Simulation summary

C3Hf2Hg2Zr2 [R-3m, rhombohedral] by DFT (r2SCAN) => density 11.27 g/cm³, energy above competing phases -6 meV/atom, cohesive energy 6.16 eV/atom, states at Fermi level 0.28 per eV per atom
BiNbO5 [P2_1/c, monoclinic] by DFT (r2SCAN) => bulk modulus 110 GPa